Simulation summary

Crystal, Symmetry, Case, Method, Remark, Result
AuFeLa3, "C2/m, no. 12", "(010)-oriented surface, d_slab = 5.7 Å", r2SCAN+rVV10, -, electronic density of states near the Fermi level (within about 0.2 eV) 0.732 states/eV per atom; spin polarisation near the Fermi level -12.11 %; maximum site-projected spin moment 0.843 Bohr magnetons
Al2GaInP4, "I-4, no. 82", "substitutional Cd impurity at the Al site (site 2 of 2), substituted fraction x = 1/10", optB88-vdW, doubtful: it includes the strain energy of another functional's geometry, substitution energy 2.3 eV
Al3RuTa2, "P63/mmc, no. 194", "(10-10)-oriented surface, d_slab = 8.8 Å", r2SCAN+SOC, -, electronic density of states near the Fermi level (within about 0.2 eV) 0.582 states/eV per atom
RuCuAl2, Fm-3m, "(110) surface, 10.5 Å film", vdW-DF-C09, -, WF 4.7 eV
GdCo9Si2, I41/amd, "Mn substituting for Co (12-fold site), 1 in 18", GGA-PBEsol, -, electronic density of states near the Fermi level (within about 0.4 eV) 1.162 states/eV per atom; spin polarisation near the Fermi level -32.96 %; total spin magnetic moment of the cell 33.54 Bohr magnetons; maximum site-projected spin moment 6.859 Bohr magnetons
MnAu5Cu6, Immm, -, SevenNet-0 (machine-learned potential), -, heat of formation 0.0 eV atom⁻¹
Y2H2BrI3, "P3m1, no. 156", "neutral Y monovacancy (site 1 of 2), 32-site supercell, all Δμ = 0 relative to the elemental phases", PET-OMat-S (machine-learned potential), doubtful: it includes the strain energy of another functional's geometry, formation energy E_f 8.1 eV
Sn2Cu3Pd3, "Pmm2, no. 25", "neutral Cu-on-Pd antisite (site 2 of 2), 32-site supercell, all Δμ = 0 relative to the elemental phases", HSE06, doubtful: it includes the strain energy of another functional's geometry, formation energy E_f 0.7 eV
CsSnGaF6, P1, -, r²SCAN, -, calculated largest gap near E_F 4.756 eV; calculated highest occupied to lowest unoccupied eigenvalue gap 4.756 eV
MgYGaS4, Imma, "neutral Mg-on-Ga antisite, 28-atom cell", GGA-PBEsol, -, calculated largest gap near E_F 0.670 eV; calculated highest occupied to lowest unoccupied eigenvalue gap 0.000 eV
Pb4S3Se, "P21/m, no. 11", -, PET-OMat-S (machine-learned potential), without LO-TO splitting, ω_max(Γ) 211 cm⁻¹
BiY2SbO6, "R3, no. 146", -, rMGGAC, doubtful, hole effective mass m_h* harmonically averaged over directions 3.178 m₀
Nb2C (diniobium carbide), "P-3m1, no. 164", "substitutional Y impurity at the Nb site, substituted fraction x = 1/18", vdW-DF-cx, -, electronic density of states near the Fermi level (within about 0.4 eV) 0.580 states/eV per atom
IrSrSi, "P213, no. 198", "(001)-oriented surface, d_slab = 12.9 Å", GGA-PBEsol, -, WF 2.9 eV
Ba2Se3, "P-1, no. 2", "(001)-oriented surface, d_slab = 13.0 Å", GAM, -, IP 4.4 eV
Nb2MoNi, P4/mmm, "Ti substituting for Nb, 1 in 16", GGA-PBEsol, doubtful: the result may have an error that comes from the set-up or the analysis, substitution energy -0.6 eV
Ni2ScGe2, "I4/mmm, no. 139", "(100)-oriented surface, d_slab = 7.7 Å", r2SCAN+rVV10, -, electronic density of states near the Fermi level (within about 0.2 eV) 0.704 states/eV per atom
CsO (cesium peroxide), "Cmce, no. 64", "(110)-oriented surface, d_slab = 15.9 Å", GGA-PBEsol, -, IP 2.0 eV
Ga5Mn2, -, "(100) film, ~9 Å thick, outermost Ga replaced by In", HSE06, -, calculated band gap E_g 0.0 eV
Fe2CaSiP, "I4mm, no. 107", -, GGA-PBEsol, -, volume 14 Å^3/atom
GaSc3Y2N6, "C2/m, no. 12", "(100)-oriented surface, d_slab = 6.9 Å", GGA-PBEsol, -, CBM depth below vacuum 2.4 eV
In4Pd2Rh, "I4/mmm, no. 139", "neutral C interstitial defect, 28-site supercell, all Δμ = 0 relative to the elemental phases", LDA, doubtful: it includes the strain energy of another functional's geometry, formation energy E_f 4.2 eV
In3As2Sb, "Cmc21, no. 36", "(110)-oriented surface, d_slab = 4.3 Å", r²SCAN, -, IP 5.4 eV
Y3Se2, "R-3c, no. 167", "(10-11)-oriented surface, d_slab = 5.7 Å", r2SCAN+D3(BJ)-ATM, -, WF 3.0 eV
ScTe, P4/nmm, "(110) surface, 5.6 Å film", r2SCAN+SOC, doubtful: it includes the strain energy of another functional's geometry, E_surf 0.3 J/m²
CaNi2P4, Fddd, "(100) surface, 5.1 Å film", GGA-PBEsol, -, calculated band gap E_g 0.0 eV
AlTiLaGe2, "I-4m2, no. 119", "(100)-oriented surface, d_slab = 4.1 Å", HSE06, -, calculated band gap E_g 0.4 eV
Al2Cu2Ag3, "R3m, no. 160", "substitutional Rh impurity at the Cu site (next to 6 Ag and 6 Cu), substituted fraction x = 1/8", r²SCAN, -, substitution energy 0.1 eV
Tl3OAt, P63/mmc, "(10-10) surface, 12.4 Å film", r2SCAN+D4, -, IP 5.2 eV
Ba3EuTi4O10, I4/mmm, -, GGA-PBEsol, -, magnetization M 0.4 μB/atom
AlIn3P3Sb, "Cm, no. 8", "substitutional As impurity at the Sb site, substituted fraction x = 1/4", HSE06, -, calculated largest gap near E_F 1.198 eV; calculated highest occupied to lowest unoccupied eigenvalue gap 1.198 eV
Co9WNbTi, "Amm2, no. 38", "substitutional Al impurity at the Co site (next to 8 Co, 2 Nb and 2 W), substituted fraction x = 1/18", GGA-PBEsol, doubtful: it relaxed to a cell whose proportions differ from the given one's by over 8%, electronic density of states near the Fermi level (within about 0.4 eV) 0.922 states/eV per atom